Calculations on Ge1 Ni2 Si3 Ti1 V1 (C2/m) with r²SCAN (remark: doubtful: the cell and its end members may not have kept one structure) yield an alloy formation enthalpy from the I4/mmm parent compounds TiVNi2Si4 and TiVNi2Ge4 of 16.88 meV/atom.